{"compound": "iridium indium boride (Ir₆In₂B)", "space_group": "Fm-3m, No. 225", "method": "r2SCAN", "magnetization M [μ_B/atom]": 0.0}
{"compound": "LiPd6In2B", "space_group": "Fm-3m", "method": "r2SCAN", "magnetization M [μ_B/atom]": 0.0}
{"compound": "Au₂O₂F₆", "space_group": "P2₁, No. 4", "method": "r2SCAN+rVV10", "remark": "the magnetic order is undecided", "magnetization M [μ_B/atom]": 0.0}
{"compound": "manganese zirconium nitride (MnZrN₂)", "space_group": "P3m1, No. 156", "method": "r2SCAN", "magnetization M [μ_B/atom]": 0.0}
{"compound": "Tl₅Te₂Cl", "space_group": "I4/mcm, No. 140", "method": "r2SCAN+rVV10", "magnetization M [μ_B/atom]": 0.0}
{"compound": "zinc indium oxide (Zn₂InO₄)", "space_group": "P2/m, No. 10", "method": "r2SCAN", "magnetization M [μ_B/atom]": 0.0}
{"compound": "sodium calcium manganese telluride (NaCa₆Mn₇Te₁₄)", "space_group": "P-3, No. 147", "method": "r2SCAN", "remark": "the magnetic order is undecided", "magnetization M [μ_B/atom]": 1.2}
{"compound": "copper vanadium oxide (Cu₂VO₅)", "space_group": "P-3m1, No. 164", "method": "r2SCAN", "remark": "the magnetic order is undecided", "magnetization M [μ_B/atom]": 0.1}
{"compound": "magnesium osmium hydride (MgOsH₈)", "space_group": "I-4, No. 82", "method": "r2SCAN", "magnetization M [μ_B/atom]": 0.0}
{"compound": "V-Pd compound V₄Pd₂₁", "space_group": "I4/m, No. 87", "method": "r2SCAN", "magnetization M [μ_B/atom]": 0.3}
{"compound": "W6Ge", "space_group": "Cmcm", "method": "r2SCAN", "magnetization M [μ_B/atom]": 0.0}
{"compound": "Mg₃O₂S", "space_group": "C2/m, No. 12", "method": "r2SCAN+rVV10", "magnetization M [μ_B/atom]": 0.0}
{"compound": "yttrium boride (Y₅B₂)", "space_group": "P-6m2, No. 187", "method": "r2SCAN", "remark": "the magnetic order is undecided", "magnetization M [μ_B/atom]": 0.0}
{"compound": "As2TeSe2", "space_group": "R3m", "method": "r2SCAN+D4", "magnetization M [μ_B/atom]": 0.0}
{"compound": "scandium molybdenum nitride (ScMoN₂)", "space_group": "P6₃/mmc, No. 194", "method": "r2SCAN", "magnetization M [μ_B/atom]": 0.0}
{"compound": "TiSeF₈", "space_group": "P2₁2₁2₁, No. 19", "method": "r2SCAN+rVV10", "magnetization M [μ_B/atom]": 0.0}
{"compound": "yttrium chromium sulfide (Y₂Cr₂S₅)", "space_group": "P2₁/c, No. 14", "method": "r2SCAN+rVV10", "remark": "the magnetic order is undecided", "magnetization M [μ_B/atom]": 0.4}
{"compound": "Mg-Pt-Al compound MgPt₃Al₅", "space_group": "Imm2, No. 44", "method": "r2SCAN", "magnetization M [μ_B/atom]": 0.0}
{"compound": "alpha-Fe2O3", "space_group": "R-3c", "method": "HSE06+D3", "magnetization M [μ_B/atom]": 0.0, "experiment": "saturation moment per atom 0.002 μB (α (hematite), in a saturating field, along perpendicular to [111], weak ferromagnetic moment of canted antiferromagnet)"}
{"compound": "cobalt zirconium ruthenium oxide (CoZrRuO₆)", "space_group": "P2₁/c, No. 14", "method": "r2SCAN+U", "magnetization M [μ_B/atom]": 0.0}
{"compound": "copper oxide (Cu₂O)", "space_group": "Pn-3m, No. 224", "method": "r2SCAN+U", "magnetization M [μ_B/atom]": 0.0}
{"compound": "MnGe₂O₆", "space_group": "P4₂/mnm, No. 136", "method": "r2SCAN", "magnetization M [μ_B/atom]": 0.0}
{"compound": "MgBe3O4", "space_group": "P21", "method": "r2SCAN", "magnetization M [μ_B/atom]": 0.0}
{"compound": "strontium copper fluoride (SrCu₂F₆)", "space_group": "Pmn2₁, No. 31", "method": "r2SCAN", "magnetization M [μ_B/atom]": 0.0}
{"compound": "barium rhodium arsenide (Ba₃RhAs₃)", "space_group": "Pnma, No. 62", "method": "r2SCAN", "magnetization M [μ_B/atom]": 0.0}
{"compound": "copper tungsten oxide (Cu₄WO₅)", "space_group": "P-42m, No. 111", "method": "r2SCAN", "magnetization M [μ_B/atom]": 0.0}
{"compound": "BiCuMnGeO6", "space_group": "Pnma", "method": "r2SCAN+U", "magnetization M [μ_B/atom]": 0.0}
{"compound": "bismuth iron oxide (Bi₂FeO₅)", "space_group": "Cmc2₁, No. 36", "method": "r2SCAN+U+rVV10", "magnetization M [μ_B/atom]": 0.0}
{"compound": "La-Fe-Ga compound La₂FeGa₆", "space_group": "Fm-3m, No. 225", "method": "PBEsol", "magnetization M [μ_B/atom]": 0.2}
{"compound": "ordered Sc₀.₂₅Ga₀.₇₅N", "space_group": "Pmc2₁, No. 26", "method": "r2SCAN", "magnetization M [μ_B/atom]": 0.0}
{"compound": "zinc nickel oxide (Zn₂Ni₂O₅)", "space_group": "P-1, No. 2", "method": "r2SCAN+U", "remark": "the magnetic order is undecided", "magnetization M [μ_B/atom]": 0.2}
{"compound": "chromium niobium oxide (CrNbO₅)", "space_group": "Pbcm, No. 57", "method": "r2SCAN+U+rVV10", "remark": "the magnetic order is undecided", "magnetization M [μ_B/atom]": 0.1}